Calculated properties

According to PBE, WMoSiN (Pmm2) has a lattice constant a of 2.811 Å, a lattice constant b of 2.988 Å, a lattice constant c of 6.166 Å, a density of 10.32 g/cm³, a mean distance to the nearest neighbour of 2.277 Å and a shortest distance from Mo to its first shell of neighbours of 2.190 Å.